Calculated properties

Calculations on the (100) facet of manganese mercury sulfide (Mn2HgS3) (Imm2) (8.1 Å film) with revPBE yield a largest atomic spin magnetic moment of 4.580 μB.
Calculations on a neutral Y interstitial in YSe (I4/mmm) (under -2% of biaxial strain in the (001) plane, 32-atom cell) with GGA-PBEsol yield an electronic density of states near the Fermi level (within about 0.4 eV) of 0.494 states/eV per atom.
Calculations on the (100) facet of potassium mercury oxide (K2HgO2) (I4/mmm) (7.8 Å film) with GGA-PBEsol yield a ⟨dNN⟩ of 2.176 Å, a film thickness t from the outermost nuclear positions of 6.067 Å and a shortest nearest-neighbor distance of 1.966 Å.
Calculations on neutral Co_Ni in cobalt nickel silicide (CoNiSi4) (R-3m) (24-atom cell, from the pure elements) with r²SCAN yield a defect formation energy of -0.1 eV.
Calculations on TaNbVCN2 (Pm) with GGA-PBE yield an electronic density of states near the Fermi level (within about 0.4 eV) of 0.296 states/eV per atom.
Calculations on N substituting for C (next to 4 Si) in GeSi2C2Sn (P3m1) (1 in 8) with LAK yield an electronic density of states near the Fermi level (within about 0.4 eV) of 0.088 states/eV per atom.
With SevenNet-0 (machine-learned potential), we obtain for ScGaAlInO6 (R3) a ΔEf of -2.4 eV atom⁻¹.
Calculations on Al6AsP2Sb3 (P31m) with PET-MAD-S 1.6 (machine-learned potential) yield an isotropic shear modulus μ (Hill approximation) of 32.99 GPa, a Young's modulus E in the Hill approximation of 84.04 GPa, a highest Γ-point phonon frequency of the simulation cell of 398.4 cm⁻¹ and a mixing energy relative to Al2AsSb and Al2PSb in the P3m1 structure of -1.190 meV per atom.
Calculations on fcc NiH with GGA-PBEsol yield a volume of 6 A^3/atom.
With GGA-PBEsol, we obtain for the (110) facet of thallium lead iodide (TlPbI3) (Cmcm) (8.7 Å film) a VBM depth below vacuum of 5.9 eV.
Calculations on the (100) facet of scandium indium nitride (Sc5InN6) (C2/m) (14.3 Å film) with GGA-PBEsol yield a VBM depth below vacuum of 3.5 eV.
With LDA, we obtain for a sheet of W2NbReS8 a ΔEf of -1.0 eV atom⁻¹.